Computed values

DD-RSH-CAM predicts that interstitial W in InAl3As4 in P-43m (an ordered alloy) (remark: a lower state may be missing; this method missed its lab check on levels) has a no-phonon line energy for hole trapping by the defect in charge state 0 of 1.18 eV, a Franck–Condon shift for hole capture at charge 0 of 0.16 eV, a mean phonon energy E$_{ph}$ for capture of a hole by the 0 charge state of 35 meV, a Huang–Rhys factor S (lower bound, hole capture, q = 0) of 4.6, a classical barrier ΔE$_{b}$ for non-radiative hole capture in the 0 charge state of 1.63 eV and a peak photon energy emitted if hole capture by the 0 charge state is radiative of 1.02 eV.

DD-RSH-CAM gives the point defect K$_{\mathrm{Ga}}$ in CuAu-I Ga$_{0.5}$Al$_{0.5}$As (alloy with ordered site occupancies) (remark: a charge may not be stable) a no-phonon line energy for hole trapping by the defect in charge state -2 of 1.01 eV.